AgAl3 in Cmcm
functional: r2SCAN
total EPC strength λ: 0.510
electron MFP at room temperature: 11.95 nm

W4MoN5 in P-6m2
functional: MACE-MPA-0 (machine-learned potential)
volume: 10 Å3/atom